First-principles data

DD-RSH-CAM run on YAG (Y3Al5O12) (space group Ia-3d), La on Al's site, on the 16a site with 6 O neighbours at a mean 1.92 Å (remark: less sure for a partly filled d or f shell; the host's gap may be too wide; the carriers may be the host's own) finished: (+1/0) thermodynamic transition level above the valence band edge = 1.58 eV, (+1/0) thermodynamic transition level below the conduction band edge = 6.51 eV